Compound	System	Theory	Remark	s-channel spin population in the atom's projector augmented-wave sphere [electrons]
InGaZnO₄ (amorphous, quench rate = 270 K/ps)	H atom (neighbours In at 1.92 Å (which has 3 O), In at 1.93 Å (4 O); nearest O at 2.59 and 2.63 Å) at an O vacancy holding one H (charge 0; as H on metal; the missing O was bonded to 2 In and 1 Zn; nearest metals In at 1.8 Å, In at 2.0 Å, In at 2.6 Å, Ga at 3.2 Å and Ga at 3.3 Å)	LAK on r2SCAN geometries	a learned potential made the glass; this form is never the stable one in HSE06	0.015